compound  symmetry  case  theory  remark  surface energy γ [J/m²]
Cs3GeTe3  C2/c, monoclinic  (100) surface plane  DFT (r2SCAN)  perhaps lowered by a distortion  0.19
CaMg2H6  P4/mmm, tetragonal  (102) surface plane  r2SCAN+rVV10  -  0.70